Computed values

compound; space group; system; experiment; method; remark; result
(110)-oriented HgGeSe surface; P2₁/m; -; -; r2SCAN+rVV10; -; electron work function 4.1 eV
(001)-oriented SrCuF₄ surface; I4/mcm; -; -; r2SCAN+U+rVV10; may be polar; surface formation energy 2.3 J/m2
Sc₆SiS₅; C2/m; -; -; r2SCAN+rVV10; -; E_form -2.0 eV per atom
Sc₆SeO₁₂; R3̄; -; -; r2SCAN meta-GGA; -; "shear modulus G 87 GPa; elastic modulus (E) 225 GPa"
(111)-oriented Tl₂PbBi surface; P4mm; -; -; DFT (PBEsol); -; surface formation energy 0.4 J/m2
U₃HfN₄; P2/c; -; -; r2SCAN meta-GGA; -; "largest local moment 1.57 Bohr magnetons; saturation magnetic polarisation J_s 0.55 T; magnitude of the spin polarisation P at the Fermi energy 47 %; magnetic energy difference ΔE = E_other − E_FM (lowest-energy other order) 5 meV per magnetic atom"
Ba₂SrWO₆; R3̄; -; -; HSE06 hybrid DFT; -; total magnetic moment per atom 0.0 μ_B/atom
Sc₂CuSb₄; P4̄m2; -; -; r2SCAN+rVV10; -; "γ (most stable face and termination) 0.64 J/m2; work function ϕ of the energetically favoured termination of the easiest-to-form crystal face 4.99 eV"
Sc₄ZrO; C2/c; -; -; r2SCAN meta-GGA; -; E_form -1.1 eV per atom
La3Ni4Ga7; C2/m; (51-2) surface, no spin; -; r2SCAN+rVV10; -; electron work function 3.4 eV
Se₂O₅; P2₁/c; -; -; r2SCAN+rVV10; -; "density 3.72 g/cc; E_compound − E_competing phases 80 meV atom⁻¹; energy of cohesion 3.38 eV per atom"
(010)-oriented Ti₃Ta₂C₄ surface; C2/m; -; -; r2SCAN meta-GGA; -; electron work function 3.8 eV
GeSiS₄; I4̄; start: r²SCAN; -; GW (G₀W₀@r2SCAN); -; calculated bandgap 4.3 eV
Cd4GeSe6; Cc; -; -; r2SCAN meta-GGA; -; ε_∞ (r2SCAN) 6.90
Sc₄CoAs; P4/nbm; -; -; r2SCAN meta-GGA; -; total magnetic moment per atom 0.0 μ_B/atom
YZn₈In₇Al₈O₃₂; C2/m; -; -; r2SCANh; -; calculated bandgap 3.3 eV
Y₂CS; R3̄m; -; -; HSE06 hybrid DFT; -; "calculated minimum direct band gap 0.75 eV; density 4.87 g/cc; E_compound − E_competing phases -45 meV atom⁻¹"
Cu₈Ga; I4/mmm; -; -; r2SCAN+rVV10; -; K_0 165 GPa
(110)-oriented PbB₄O₇ surface; Pmn2₁; -; -; r2SCAN meta-GGA; -; surface formation energy 0.8 J/m2
Sc4HfN4; R-3m; -; -; r2SCAN meta-GGA; -; "degree of elongation of the equilibrium particle shape 1; particle flatness (Wulff model) 1.12; percentage of total facet area from the dominant form in the equilibrium morphology 81 %; weighted surface energy of the Wulff shape 1.445 J/m2; formation energy of a 5-nanometer particle -1.741 eV per atom"
ScPdIn2; I4/mmm; -; -; r2SCAN meta-GGA; -; "shear modulus G 28 GPa; elastic modulus (E) 75 GPa"
Y₂ZrN; Immm; -; -; r2SCAN meta-GGA; -; atomic volume 22 Å3/atom
monoclinic Cu2GeS3; Cc; (010) surface; -; RPBE; on (010), next to Ge and S; "DFT-RPBE H₂ dissociation barrier starting from the gas-phase molecule 1.069 eV; transition-state energy E_TS for dissociative adsorption of H₂ with the RPBE functional 1.07 eV; RPBE dissociative adsorption energy of H₂ (adjacent fragments) -0.10 eV"
ScTi₂N; Cmmm; interstitial S; -; r2SCAN meta-GGA; -; "binding energy of a single interstitial S atom 1.55 eV; lattice volume expansion due to a single sulfur interstitial 18.1 Å^3; change in total cell magnetisation on addition of one sulfur atom 0.00 Bohr magnetons"
Sr5Si2N6; P212121; -; -; DD-r2SCANH with spin-orbit coupling; -; DD-r²SCANH direct–fundamental gap difference E_g,dir − E_g 0.00 eV
YZn3; Pnma; -; -; r2SCAN meta-GGA; -; K_0 81 GPa
Rh; Fm-3m; -; density = 12.4 g/cm³ (cubic), cohesive energy = 5.77 eV per atom (heat of sublimation); r2SCAN meta-GGA; -; "density 12.46 g/cc; energy of cohesion 5.44 eV per atom; DOS at E_F 1.244 per eV per atom"
Ba₂H₃I; P3̄m1; -; -; r2SCAN meta-GGA; -; K_0 29 GPa
CO₂; P4₂/mnm; -; -; HSE06 hybrid DFT; -; calculated bandgap 8.3 eV
Ti₃CO₂; Fddd; -; -; r2SCAN meta-GGA; -; K_0 230 GPa
Zr3Cu4Si4; Immm; -; -; r2SCAN meta-GGA; -; "shear modulus G 93 GPa; elastic modulus (E) 233 GPa"
TiW₂O₈; C2/c; -; -; HSE06 hybrid DFT; -; minimum vertical separation between the two lowest conduction bands near the CBM (HSE06, up to 5 eV) 0.09 eV